trigonal BiAgSe2 [P-3m1]
functional: r²SCAN+rVV10
⟨V_Bader⟩(Ag): 19.3 Å3
⟨V_Bader⟩(Bi): 23.4 Å3
⟨V_Bader⟩(Se): 28.2 Å3

triclinic Ni2As2O7 [P1]
functional: r²SCAN+U
⟨V_Bader⟩(Ni): 9.4 Å3
⟨V_Bader⟩(As): 7.3 Å3
⟨V_Bader⟩(O): 13.3 Å3

tetragonal InNbRh2 [P4/mmm]
functional: r2SCAN
⟨V_Bader⟩(Rh): 17.9 Å3
⟨V_Bader⟩(Nb): 13.4 Å3
⟨V_Bader⟩(In): 15.2 Å3

CaRh2Ga3 [P6/mmm]
functional: r2SCAN
⟨V_Bader⟩(Ca): 13.3 Å3
⟨V_Bader⟩(Rh): 20.5 Å3
⟨V_Bader⟩(Ga): 16.2 Å3

cubic AlBeB [F-43m]
functional: r2SCAN
⟨V_Bader⟩(Be): 2.2 Å3
⟨V_Bader⟩(Al): 4.5 Å3
⟨V_Bader⟩(B): 23.6 Å3

hexagonal Al3RuY3Si2 [P-62m]
functional: r2SCAN
⟨V_Bader⟩(Y): 15.4 Å3
⟨V_Bader⟩(Ru): 33.7 Å3
⟨V_Bader⟩(Al): 11.7 Å3
⟨V_Bader⟩(Si): 29.9 Å3

triclinic C32H34B2N4O4 [P-1]
functional: r²SCAN+rVV10
⟨V_Bader⟩(C): 10.0 Å3
⟨V_Bader⟩(H): 6.4 Å3
⟨V_Bader⟩(B): 2.0 Å3
⟨V_Bader⟩(O): 19.4 Å3
⟨V_Bader⟩(N): 14.7 Å3

HfTiCu2Si4 [P4mm]
functional: r2SCAN
⟨V_Bader⟩(Hf): 13.4 Å3
⟨V_Bader⟩(Ti): 9.9 Å3
⟨V_Bader⟩(Cu): 12.2 Å3
⟨V_Bader⟩(Si): 16.7 Å3

orthorhombic Cu4ZrY2Si4 [Immm]
functional: r2SCAN
⟨V_Bader⟩(Y): 14.1 Å3
⟨V_Bader⟩(Zr): 15.4 Å3
⟨V_Bader⟩(Cu): 13.9 Å3
⟨V_Bader⟩(Si): 19.3 Å3

LaMg2Ag4 [I4/mmm]
functional: r2SCAN
⟨V_Bader⟩(La): 22.9 Å3
⟨V_Bader⟩(Mg): 7.1 Å3
⟨V_Bader⟩(Ag): 27.2 Å3

VPdPt2 [P4/mmm]
functional: r2SCAN
⟨V_Bader⟩(V): 9.5 Å3
⟨V_Bader⟩(Pd): 14.7 Å3
⟨V_Bader⟩(Pt): 17.3 Å3

cubic CuPdMgSc [F-43m]
functional: r2SCAN
⟨V_Bader⟩(Sc): 10.9 Å3
⟨V_Bader⟩(Mg): 5.8 Å3
⟨V_Bader⟩(Pd): 27.6 Å3
⟨V_Bader⟩(Cu): 21.6 Å3

Sc2CuAl [Amm2]
functional: r2SCAN
⟨V_Bader⟩(Sc): 13.0 Å3
⟨V_Bader⟩(Cu): 25.7 Å3
⟨V_Bader⟩(Al): 24.2 Å3

LiGaNpCl6 [P42nm]
functional: r²SCAN+U
⟨V_Bader⟩(Li): 4.1 Å3
⟨V_Bader⟩(Ga): 22.5 Å3
⟨V_Bader⟩(Np): 18.6 Å3
⟨V_Bader⟩(Cl): 34.1 Å3

rhombohedral In3Ag [R-3m]
functional: r2SCAN
⟨V_Bader⟩(Ag): 21.8 Å3
⟨V_Bader⟩(In): 24.3 Å3

tetragonal CuRhSrGe2 [I-4m2]
functional: r2SCAN
⟨V_Bader⟩(Sr): 18.0 Å3
⟨V_Bader⟩(Rh): 20.8 Å3
⟨V_Bader⟩(Cu): 15.0 Å3
⟨V_Bader⟩(Ge): 20.4 Å3

trigonal Mn3Si2Te6 [P-31c]
functional: r²SCAN+rVV10
⟨V_Bader⟩(Mn): 14.1 Å3
⟨V_Bader⟩(Si): 16.2 Å3
⟨V_Bader⟩(Te): 37.7 Å3

trigonal Ca2SrSe3 [P-3m1]
functional: r²SCAN+rVV10
⟨V_Bader⟩(Sr): 19.0 Å3
⟨V_Bader⟩(Ca): 14.0 Å3
⟨V_Bader⟩(Se): 38.9 Å3

tetragonal In3Ca [I4/mmm]
functional: r2SCAN
⟨V_Bader⟩(Ca): 14.7 Å3
⟨V_Bader⟩(In): 30.1 Å3

BaIrZn3 [P4/nmm]
functional: r2SCAN
⟨V_Bader⟩(Ba): 27.8 Å3
⟨V_Bader⟩(Ir): 26.7 Å3
⟨V_Bader⟩(Zn): 20.3 Å3

hexagonal ZnPtLa [P-6m2]
functional: r2SCAN
⟨V_Bader⟩(La): 21.9 Å3
⟨V_Bader⟩(Pt): 27.9 Å3
⟨V_Bader⟩(Zn): 17.6 Å3

tetragonal AlGa3Zn4Ca2 [P-4m2]
functional: r2SCAN
⟨V_Bader⟩(Ca): 14.3 Å3
⟨V_Bader⟩(Zn): 19.8 Å3
⟨V_Bader⟩(Ga): 21.7 Å3
⟨V_Bader⟩(Al): 14.6 Å3

Rb4BaSi3O9 [Ama2]
functional: r2SCAN
⟨V_Bader⟩(Rb): 24.6 Å3
⟨V_Bader⟩(Ba): 24.4 Å3
⟨V_Bader⟩(Si): 2.9 Å3
⟨V_Bader⟩(O): 17.6 Å3

Rb4AuI2Br [P2/m]
functional: r²SCAN+rVV10
⟨V_Bader⟩(Rb): 30.1 Å3
⟨V_Bader⟩(Au): 54.1 Å3
⟨V_Bader⟩(I): 62.8 Å3
⟨V_Bader⟩(Br): 50.2 Å3